Computed values

With PBEsol, we obtain for Cd substituting for In in Y2Sc3InN6 in Pmmm (1 in 4) a theoretical widest gap near the Fermi level of 0.355 eV and a theoretical gap between filled and empty levels of 0.000 eV.

Calculations on a Pt-on-Mo substitution (Pt_Mo) in epsilon-MoO₃ (12.5% Pt substitution) with HISS yield a theoretical widest gap near the Fermi level of 1.983 eV, a theoretical gap between filled and empty levels of 1.983 eV, a net spin moment of the cell of 2 μB and a largest spin moment on one atom of 1.011 μB. When undoped MoO3 (Pnma) is measured, the optical gap is 3.05 eV.